We ran DFT-PBE on Sn₃Ge₅C₂ [Imm2] ((001) biaxial strain, ε = -1.5%) and found that its cell volume per atom is 22 Å³ per atom.
When AlGa₃P₃As [Amm2] is calculated with GFN1-xTB (tight binding), the cell volume per atom is 22 Å³ per atom.